| crystal | case | functional | remark | result |
|---|---|---|---|---|
| a free-standing (-101) film of 8 cation layers cut from monoclinic (P21/c) ZrO2 | with 3 H2O taken up on each face per 35 Å² cell | one-shot HSE06 on r²SCAN+rVV10 orbitals and geometries | not checked against measurements; sensitive to the arrangement of H | ionisation energy change ΔIE from the bare film (bulk band-edge reference, two-face average) -0.28 eV |
| oxygen vacancy (V_O) close to the interface between amorphous HfO₂ and amorphous InGaZnO₄ | distance from interface 1 into the amorphous InGaZnO₄: 1.0 Å | TASK | one site in one model; one charge is only metastable; includes a wider rearrangement of the stack; a lower structure may be missing; the same calculation in HSE06 missed its lab check | +2/+1 trap level above the valence band edge of amorphous InGaZnO₄ 3.79 eV |
| AlMe2Cl adsorbed on bare monoclinic HfO2(001) | intact molecule, surface coverage 0.95 nm^-2 | RPBE-D3//r²SCAN+rVV10 | not checked against measurements; the surface is metastable, as it has a lower form; a bond of the surface opens | adsorption energy referenced to half a gas-phase [AlMe2Cl]2 molecule -2.11 eV |
| Nb at the coincidence interface of Cu(111) with β-Si3N4(0001) | one solute atom per 0.50 nm², matched at 9:1 surface cells, rotated by 0°, Si3N4 strained by -0.3% and -0.3% | DFT (r2SCAN) | this method missed its lab check; an idealized interface, with no sites tried inside the Si3N4; the conductor would break within itself first; the fracture surfaces are metastable; includes a transfer of charge that parted faces wouldn't have | Rice-Wang ΔW_sep per solute, solute retained on the cleaved Si₃N₄ surface (< 0 embrittling) -0.92 eV; change in Griffith work of interfacial separation due to the solute, per unit area, solute on the Si₃N₄ free surface after cleavage -0.30 J m-2 |
| zincite (ZnO) | nitrogen replacing oxygen, charge +2, spin 1/2, about Cs symmetry, nucleus: N with 1 O at 1.36 Å and 3 Zn at 1.93 to 2.13 Å, part of the defect and with the most spin | hybrid DFT (HSE06) | this charge is never the stable one | ¹⁴N principal hyperfine coupling constant (smallest in magnitude) -6.22 MHz; ¹⁴N principal hyperfine coupling constant (middle by magnitude) -8.37 MHz; ¹⁴N HFC tensor principal value of greatest magnitude 74.2 MHz; core-polarization correction to the ¹⁴N Fermi-contact hyperfine coupling -27.1 MHz |
| gaseous iPrCp | name: isopropylcyclopentadienyl radical | binary-encounter-Bethe (BEB) theory on Hartree-Fock orbitals with an ωB97M-V threshold | not checked against measurements; its ionization threshold is unsure | Maxwellian-averaged ionization rate coefficient at an electron temperature of 2 eV 6.3e-16 m³/s; Maxwellian-averaged ionization rate coefficient at an electron temperature of 3 eV 4.2e-15 m³/s; Maxwellian-averaged ionization rate coefficient at an electron temperature of 5 eV 2.5e-14 m³/s; Maxwellian-averaged ionization rate coefficient at an electron temperature of 10 eV 1.2e-13 m³/s |
| B4-type AlN with 25% of its cation sites occupied by In, columnar dopant ordering along the c axis | mechanically free, Al₃₆In₁₂N₄₈ cell, homogeneous polarity inversion along the layered hexagonal pathway | r²SCAN+rVV10 | - | mean displacement of the anion sublattice relative to the cation sublattice 1.226 angstrom; path-averaged dynamical charge of the anion -2.98 e |
| loss of one H atom from adsorbed CH₂CH to the Ru(0001) surface, leaving CH₂C* and H* | - | harmonic transition-state theory on optB88-vdW//rev-vdW-DF2 | the same calculation in rev-vdW-DF2 missed its lab check on barriers | log10 k_fwd (s⁻¹) at 200 °C 12.5; log10 k_fwd (s⁻¹) at 300 °C 12.7; log10 k_fwd (s⁻¹) at 400 °C 12.8; log10(k_rev/s⁻¹) at 300 °C, per site at unit coverages 7.7 |